Q: What does HSE06-D3(BJ)//r2SCAN+rVV10 give for the ligand transfer O* + TaF5 → O-TaF4* + F*, which hands F to a top Si atom (originally bonded to 4 O) on a-SiO₂ carrying 1.4 free OH nm⁻² (1.45 nm² cell) (remark: not checked against measurements; a higher saddle may lie on the way; a lower path may exist; one patch of a glass that a learned potential made; other bonds change too; the barrier may be largely the molecule's release from another site; the site is in a strained three-membered ring; the surface is metastable, as it has a lower form)?
A: The reverse barrier is 2.02 eV.